Calculated properties

r²SCAN+rVV10 gives a parallel bilayer of WSe2 with its upper layer shifted 5/12 of the cell's long diagonal from AbA AbA stacking (under a vertical pressure of 8 GPa, sites lettered from the bottom, anions in capitals, AbA BcB is at 1/3) (remark: not checked against measurements) a stacking energy (enthalpy) relative to AbA BcB of 33.23 meV per unit cell, a d_int (distance between the layers' facing atomic planes) of 2.787 Å and an electrostatic potential of the top vacuum region relative to the bottom one of -86.6 mV. scalar-relativistic r²SCAN predicts that an isolated pair of neutral Mg and Pd atoms (lowest electronic state found, spin-unrestricted) has a total spin squared ⟨S²⟩ at an interatomic distance of 0.5 Å of 2.01, a total spin squared ⟨S²⟩ at an interatomic distance of 0.6 Å of 2.01, a total spin squared ⟨S²⟩ at an interatomic distance of 0.7 Å of 2.06, a total spin squared ⟨S²⟩ at an interatomic distance of 0.8 Å of 2.04, a total spin squared ⟨S²⟩ at an interatomic distance of 0.9 Å of 2.01 and a total spin squared ⟨S²⟩ at an interatomic distance of 1 Å of 2.00. LDA predicts that wurtzite ZnO with Mg on 66.7% of the cation sites ((0001) film at -2% biaxial strain, one quasi-random Mg32Zn16O48 cell) (remark: not checked against measurements) has a cell length a of 3.164 Å and a c-axis lattice constant of 5.177 Å. scalar-relativistic PBE0 gives an isolated pair of neutral Si and Zr atoms (lowest electronic state found, relative to the separate atoms) (remark: not checked against measurements) a two-body interaction energy at 0.5 Å separation of 1109.5 eV, a two-body interaction energy at 0.6 Å separation of 621.8 eV, a two-body interaction energy at 0.7 Å separation of 380.0 eV, a two-body interaction energy at 0.8 Å separation of 248.3 eV, a two-body interaction energy at 0.9 Å separation of 166.5 eV and a two-body interaction energy at 1 Å separation of 109.4 eV.